DFT results

Compound, Symmetry, System, Theory, Remark, Result
transition state of the gas-phase protolysis MoO2(acac)2 + HCOOH → MoO2(HCOO)(acac) + Hacac, -, "singlet path; Hacac: acetylacetone (enol), acac: acetylacetonate", ωB97X-D3(BJ), -, modulus of the imaginary frequency ω‡ 899 1/cm; Hirshfeld partial charge summed over the first reactant's atoms 0.10 e
surface reaction SiH4(ads) → SiH3(ads) + H(ads) on Cp-covered Mo(110) (2.3 Cp nm⁻²), -, A = 1.75 nm², r2SCAN+rVV10//rev-vdW-DF2, the same calculation in rev-vdW-DF2 missed its lab check on clean surfaces' barriers; the clean surface's value is doubtful; the clean surface's cell may differ in width, "coverage-induced shift of the transition-state energy from its clean-surface value, both relative to the gas phase -0.05 eV"
amorphous HfO2 with 6.7 OH groups/nm², -, "Cl atom (in Cl3Zr; bonded to Zr, and to Hf of the surface) of the adsorbed product of the step O-H* + ZrCl4 → O-ZrCl3* + HCl, surface concentration Γ = 0.84 nm⁻²", HSE06 ΔSCF on r2SCAN+rVV10 geometries, "not checked against measurements; one small patch, and a learned potential made the glass; the product may have lower forms", Cl 2p3/2 core-electron binding energy shift (ΔCEBE) relative to Cl bound to Zr in an isolated ZrCl4 molecule -2.83 eV
Si dangling bond (backed by two O and one Si) with P in place of the Si near the interface of SiO2 on Si(111), -, "depth in a-SiO2 = 1.4 Å, relative to interface 1", TASK, one site in one model; shallow levels aren't counted, single stable charge state over the full range of EF in the Si gap 0.00 e
β-Si3N4(0001) slab terminated by 6.0 NH2 and 6.0 NH per square nanometer of surface, -, "C atom (in a molecule with no bond to the surface; bonded to 2 H, O and C; one of 4 alike) of intact adsorbed Si(OEt)4, surface concentration Γ = 0.67 nm⁻²", r2SCAN ΔSCF on r2SCAN+rVV10 geometries, not checked against measurements, "ΔEB(C 1s) relative to gas-phase tetraethyl orthosilicate (C bonded to 2 H, O and C) -0.97 eV; initial-state part of the C 1s shift (relative to C bonded to 2 H, O and C in gaseous Si(OEt)4) -0.03 eV; final-state (screening) part of the C 1s shift (relative to C bonded to 2 H, O and C in gaseous Si(OEt)4) -0.94 eV"
tetragonal AlGaSb2, "P-4m2, #115", "Zn_Al, ordered phase of the alloy", DD-RSH-CAM, -, "nearest-neighbor Zn-Sb distance (charge state -1) 2.64 angstrom; distance of the Zn atom from the lattice site, charge -1 0.01 angstrom"
Sb migration in bulk Rh, -, -, PBEsol, the same calculation in r2SCAN missed its lab check, relative stability of substitutional Sb (energy above the lowest-energy Sb state there) 0.00 eV; energy of the Sb–vacancy complex on Rh sites above the most stable Sb configuration there 1.60 eV
unfunctionalized GaN(10-10), -, "ordered monolayer of the carboxylic acid C7H5F9O2 (R-COOH → RCOO* + H*, R = 1H,1H,2H,2H-perfluorohexyl, H* on a surface anion), 2.03 molecules per square nanometre, with 1 in the computational cell", optB88-vdW on rev-vdW-DF2 geometries, not checked against measurements, SAM formation energy per molecule vs the unfunctionalized surface and gas-phase precursor (negative if exothermic) -4.38 eV
tetragonal TiAl3, "I4/mmm, #139", "substrate-free layer, 1.83 nm thick, parallel to the (112) plane, Al3Ti-type (D0₂₂), slab of 8 atomic layers", RPBE on rescaled r2SCAN geometries, this method missed its lab check on elements' work functions, work function 4.01 eV
3C-Ag, -, "Cr_Ag–v_Ag center, at the global minimum of its migration energy profile", RPBE, a rival form or path lies close; the same calculation in PBEsol missed its lab check, relaxation volume ΔV_rel -6.2 Å³
baddeleyite (ZrO2), -, "Ga_Zr–N_O center, charge +4, at a 3-fold site of O, C1 symmetry, local vibrational mode: the highest of 3, mainly a stretch of O-N", HSE06 at r2SCAN's lattice, "its lab check passed, but had no case like this; the structure may be metastable in r2SCAN", harmonic wavenumber 1576 1/cm
dehydroxylated α-quartz SiO2(0001) with siloxane bridges, -, "etch step (*O)2SiF2 + HF(g) + HF(g) → (*O)SiF3 + *OH + HF(g) (HF breaking the Si-O back bond, with a second HF as the proton's relay; once the site has reacted with 2 HF), in-plane cell area of 1.44 nm²", r2SCAN+rVV10, -, "difference in outward supercell dipole between the transition state and the starting surface (TS minus surface) -0.03 e Å; change in supercell dipole along the outward surface normal, from the pre-reaction surface to the post-reaction surface free of gaseous products 0.10 e Å"
ZrHfO4, "Pc, #7", "Ga_Hf–v_O center, O site, 2 Hf + 1 Zr neighbours at a mean 2.11 Å, net moment 1 μB at charge +2 and 0 μB at charge +1", HISS, the host also self-traps holes; such values missed their lab check, E_abs for hole photoemission to the valence band from q = +2 (vertical) 2.65 eV
a single Bi adatom on bare AlN(10-10), -, -, transition-state theory on PBEsol with r2SCAN+rVV10's prefactor, the same calculation in r2SCAN+rVV10 missed its lab check on barriers, site-to-site jump frequency per path along the second-easiest direction at 25 °C 1.1e-12 s⁻¹; site-to-site jump frequency per path along the second-easiest direction at 100 °C 1.2e-07 s⁻¹; site-to-site jump frequency per path along the second-easiest direction at 250 °C 0.059 s⁻¹; site-to-site jump frequency per path along the second-easiest direction at 400 °C 86 s⁻¹
aqueous Si–N hydrolysis of the SiF3-N(SiH3)2 cluster model of SiN_x with water as the attacking species, -, "6 additional explicit water molecules, pure water, associative mechanism", ωB97M-V/SMD//B3LYP-D4, this method missed its lab check, "electronic energy of the reactant complex relative to the isolated reactants -24.1 kJ mol⁻¹; relative electronic energy of the first intermediate (adduct, separated reactants = 0) -59.6 kJ mol⁻¹; TS2 electronic energy (H transfer, vs. free reactants) -61.1 kJ mol⁻¹; Eel(INT2, adduct) − Eel(separated reactants) -67.7 kJ mol⁻¹; ΔE(TS3, H transfer) relative to isolated reactants -32.3 kJ mol⁻¹; electronic energy of the third intermediate (an adduct) with respect to the isolated reactants -57.2 kJ mol⁻¹"
"a-Si2N2O (1.7 NH2 nm⁻², 3.4 OH nm⁻², 3.4 NH nm⁻²)", -, "etch step (*N)(*O)2Si(NH2) + H2O(g) → (*N)(*O)Si(NH2)(OH) + *OH (H2O breaking the Si-O back bond), fourfold-coordinated Si, initially 1.63/1.64 Å from its O neighbors and 1.71/1.72 Å from its N neighbors, 1.63 Å bond dissociates, 1.18 nm² simulation cell", rev-vdW-DF2//r2SCAN+rVV10, "not checked against measurements; one patch of a glass that a learned potential made; one site of one small amorphous model; the surface is metastable, as it has a lower form", adsorption energy of the pre-reaction complex (negative if exothermic) -0.85 eV; reaction energy from separated reactants to product at the most favorable site found -0.13 eV